DFT results

When orthorhombic Pb2S3TeZn2 (space group Amm2) is calculated with SG4, the formation energy per atom is -0.33 eV atom⁻¹.
When Zr2TiPd2Si3 (space group Cmc21) is calculated with vdW-DF-C09, the calculated VBM–CBM gap is 0.00 eV.
When monoclinic sodium aluminum arsenide (NaAlAs) (space group C2/m) is calculated with PET-MAD-S 1.6 (machine-learned potential), the compression modulus is 40 GPa.
We ran PET-MAD-S 1.6 (machine-learned potential) on monoclinic F3In2P3Sc2 (space group C2) and found that its formation energy per atom is -1.90 eV atom⁻¹.
We ran PBEsol+DMFT on Fe5PtNi6 (space group Immm) and found that its maximum PM-phase persistent d-shell moment is 2.324 μ_B and its largest instantaneous d-shell moment m_inst is 2.632 μ_B.
We ran PBEsol on CdPbCu4O6 (space group Pmm2) (on the lattice of CaCdCu4O6) and found that its mean density of states in a window of roughly ±0.4 eV centred on EF is 0.341 states/eV per atom.
When monoclinic intermetallic W5Mo7 (space group P2/m) is calculated with PET-OMat-S (machine-learned potential), the volume per atom is 16.0 Å³ per atom.
We ran TM on cubic intermetallic Nb2CrRu (space group Fm-3m) and found that its volume per atom is 15.1 Å³ per atom.
When tetragonal intermetallic Ta2Re (space group I4/mmm) is calculated with SevenNet-0 (machine-learned potential), the volume per atom is 17.2 Å³ per atom.
We ran SCAN0 on tetragonal calcium zirconium oxide (Ca4Zr3O10) (space group I4/mmm) and found that its calculated Eg^dir is 6.316 eV.
When tetragonal intermetallic TaNbPd3 (space group P4mm) (at the lattice parameters of TaNbNi3) is calculated with r2SCAN, the mean density of states in a window of roughly ±0.2 eV centred on EF is 0.595 states/eV per atom.
When rhombohedral intermetallic Sc4RuNi2Zn (space group R-3m) is calculated with SevenNet-0 (machine-learned potential), the GH is 18.00 GPa, the Young's modulus (Voigt–Reuss–Hill average) is 50.52 GPa, the C11 is 115.1 GPa, the C12 is 82.79 GPa, the C13 is 73.62 GPa and the C33 is 101.1 GPa.